Q: What does rev-vdW-DF2 give for BBB adsorbed on Si-terminated NbSi2(10-12) (remark: this method missed its lab check; the surface itself rearranges)?
A: The formation energy (against BH3(g) and H2(g)) is -2.68 eV.

Q: What does HISS give for V_O in a-In-Ga-Zn-O (In:Ga:Zn = 2:1:1) (site-averaged, E_F at the CBM, relative to ½O2) (remark: a learned potential made the glass; not checked against measurements)?
A: The formation energy (charge +2) is 4.02 eV.